one H₂O added to a-Ga-Zn-O (Ga:Zn = 5:1), either as a molecule or as 2 OH, at a site beside a void where it rests at charge 0 as a whole molecule, with O bonded to Ga at 2.05 Å by HSE06 (relaxed in HSE06) (remark: a learned potential made the glass; not checked against measurements, and a related check on crystals missed; one site in one model; includes a lasting rearrangement of the glass) -> E_2OH − E_molecule 0.44 eV
one added water molecule (whole or as two hydroxyls) in amorphous Ga-Zn oxide (Ga:Zn = 1:1), at a site beside a void where it rests at charge 0 as two hydroxyls, with O bonded to Zn at 2.01 Å, Zn at 2.04 Å, Zn at 2.07 Å, and O bonded to Zn at 1.95 Å, Zn at 1.97 Å, Zn at 2.15 Å by HISS (remark: a learned potential made the glass; not checked against measurements, and a related check on crystals missed; one site in one model; includes a lasting rearrangement of the glass) -> E_2OH − E_molecule -1.00 eV